Simulation summary

| Crystal | Space group | System | Method | Result |
|---|---|---|---|---|
| ScAlWO6 | P-31c | negative charge carriers (e⁻) | HSE06 with spin–orbit coupling | Seebeck coefficient at 300 K and a carrier concentration of 1e+18 cm⁻³ -617 μV K⁻¹; Seebeck coefficient at 300 K and a carrier concentration of 1e+19 cm⁻³ -421 μV K⁻¹; Seebeck coefficient at 300 K and a carrier concentration of 1e+20 cm⁻³ -240 μV K⁻¹; Seebeck coefficient at 300 K and a carrier concentration of 1e+21 cm⁻³ -90 μV K⁻¹ |
| MgZn2Se3 | Cc | - | r2SCAN | electronic part of the relative permittivity (εel) 5.56; ionic contribution to the dielectric constant 2.91; refr. index 2.36; birefringence δ 0.011; reflectivity below the band gap 0.164; electronic part of the polarisability (αel) 20.6 Å³ per formula unit |
| BaSr3S4 | Cmmm | temp. 300 K | r2SCAN+rVV10 | frequency at 50% cumulative lattice thermal conductivity for 100 nm grains 73 cm-1; frequency at 90% cumulative lattice thermal conductivity for 100 nm grains 143 cm-1 |
| Mg2TaMoO6 | R3 | - | r2SCAN+U | per cent change in a-axis length for a unit-cell volume change of 1 per cent 0.31; per cent change in c-axis length for a unit-cell volume change of 1 per cent 0.38 |